| formula | symmetry | system | functional | remark | result |
|---|---|---|---|---|---|
| BaSi2 | P6/mmm | +0.5% uniaxial strain along [1-100] | PBEsol | - | strain averaged over the two transverse directions -0.204 % |
| ordered PdGe0.25Si0.75 | Pm | - | SevenNet-0 (machine-learned potential) | doubtful: it relaxed to a cell whose proportions differ from the given one's by over 8% | formation energy from the elements -0.53 eV atom⁻¹ |